Cd4Fe5Mn [P4/mmm, #123] | OFR2 (remark: doubtful: it includes the strain energy of another functional's geometry) | enthalpy of formation 0.34 eV/atom
AlAu7 [I4/mmm, #139] | r²SCAN | enthalpy of formation -0.11 eV/atom
Ga2Ru4MnMg [P4/mmm, #123] | r2SCAN+rVV10 (remark: doubtful) | enthalpy of formation -0.23 eV/atom
BiAlBa2O6 [Fm-3m, #225] | MACE-MPA-0 (machine-learned potential) | enthalpy of formation -2.33 eV/atom